First-principles data

shorted PbTiO<sub>3</sub> FeCAP (P4mm phase, (001) orientation) with RuO<sub>2</sub>-terminated SrRuO<sub>3</sub>(001) on both sides, 21 cation planes thick, ending in PbO, cubic perovskite SrRuO3 strained to fit the film, abrupt single-domain model, at the interface that the polarization points toward by r²SCAN+rVV10 (remark: not checked against measurements) => areal number density of film Pb to electrode Ru contacts 26.6 per nm², length of the shortest contact between lead in the film and ruthenium in the electrode 3.26 Å, mean contact distance d(Pb_film–Ru_electrode) 3.26 Å, areal number density of film Pb to electrode Sr contacts 6.6 per nm², length of the shortest contact between lead in the film and strontium in the electrode 3.86 Å, mean contact distance d(Pb_film–Sr_electrode) 3.86 Å